formula; case; functional; remark; result
InF3 (01-12); "ligand transfer F* + BCl3 → Cl* + BFCl2, which hands Cl to a top In atom (originally bonded to 6 F; already with 2 Cl in place of as many F), 1.17 nm² cell"; rev-vdW-DF2//r²SCAN+rVV10; "not checked against measurements; other bonds change too; the product has a lower form"; "reaction energy (from the separated reactants to the separated products) -0.06 eV; desorption energy of the gaseous product 1.03 eV"
bcc Mo Σ9 (221)[1-10] symmetrical tilt grain boundary containing Mg; 1.12 solute atoms per nm²; DFT (PBEsol); the same calculation in r2SCAN missed its lab check; segregation energy from its most stable site in bulk Mo (negative if bound) (most stable site) -0.87 eV
diffusion of the pair of substitutional Mo and a vacancy on Al sites along the Σ5 (310)[001] symmetric tilt grain boundary in CsCl-type IrAl; -; r2SCAN meta-GGA; not checked against measurements; migration barrier (along [1-30]) 5.22 eV
W substituting for Si at the coincidence interface of Si-terminated CoSi2(111) with Ru(0001); substituting on the most open Si site, one solute atom per 0.86 nm², matched at 7:13 surface cells, rotated by 5.2°, Ru strained by 2% and 2%; r2SCAN meta-GGA; "not checked against measurements; an idealized interface, with no sites tried inside the Ru"; segregation energy from a substitutional site in bulk CoSi2 (negative if bound) 0.00 eV